Calculated properties

1. α-cristobalite SiO2(101) with 4.9 single silanols per nm², reaction B-O-H* + TiCl4 → B-O-TiCl3* + HCl (next cycle's ligand exchange; following O-H* + BCl3 → O-BCl2* + HCl and then O-BCl2* + H2O → O-BCl(OH)* + HCl and then O-BCl(OH)* + H2O → O-B(OH)2* + HCl; the grafted B is bonded to one O of the surface), 1.63 nm² cell: HSE06-D3(BJ)//r2SCAN+rVV10 (remark: r2SCAN+rVV10 missed its lab check on barriers) activation barrier (from the adsorbed state) 0.92 eV, transition-state energy (relative to the separated reactants) 0.22 eV, reverse barrier (from the adsorbed products) 0.36 eV, overall barrier (largest rise from any state to a later one, desorption included) 0.92 eV
2. bare monoclinic HfO2(-111), C atom (bonded to 3 H and N; C-N 1.43 Å) of intact adsorbed Ta(NMe2)5, coverage 0.76 per nm²: r2SCAN on r2SCAN+rVV10 geometries (remark: partly dissociated, with a bond stretched by over 18%) Bader charge of C (ground state) 0.44 e, Bader charge of C (with the core hole, counting its charge) -0.73 e, adsorbate's gain of Bader electrons with the core hole (which overstates the charge transfer) 0.14